Calculated properties

Crystal; Symmetry; Case; Method; Ionization energy [eV]
orthorhombic LaY7O12; I212121, No. 24; (101)-oriented surface, top layer LaO2, then Y2O2, from the bulk band edges; r2SCAN; 4.5
monoclinic Y2GeO5; C2/c, No. 15; (20-1)-oriented surface, top layer O, then O, from the bulk band edges; r2SCAN; 6.8
monoclinic BaZrSi2O7; P21/c, No. 14; (010)-oriented surface, top layer Zr, then Ba, from the bulk band edges; HSE06; 6.0
tetragonal In2AlAs3; I-4m2, No. 119; (001)-oriented surface, top layer half a plane of In, then As and In, from the bulk band edges; HSE06; 4.8
monoclinic Sr2Pt(OH)8; P21/c, No. 14; (010)-oriented surface, top layer H, then O, from the bulk band edges; HSE06; 6.0
Ca3(PO4)2; R-3m; (10-11) surface, ending in half a plane of Ca over Ca and O, from the bulk band edges; HSE06; 6.3
cubic MgCd7Te8; F-43m, No. 216; (100)-oriented surface, top layer half a plane of Cd, then 4 Te, from the bulk band edges; HSE06; 5.6
Ag2ZnSnS4; I-42m; (110) surface, ending in half a plane of Ag2S2 over ZnSnS2, from the bulk band edges; HSE06; 6.6
Al2TiO5; Cmc21; (100) surface, ending in Al2TiO5 over Al2TiO5, from the bulk band edges; r2SCAN; 7.1
Ba2CoO4; Pnma; (101) surface, ending in 2 O over Ba, from the bulk band edges; r2SCAN+U; 4.7
orthorhombic Ga2S3; Imm2, No. 44; (010)-oriented surface, top layer GaS, then S, from the bulk band edges; HSE06; 6.8
SnGe2Si; I-42d; (001) surface, ending in SnSi over 2 Ge, from the bulk band edges; HSE06; 4.6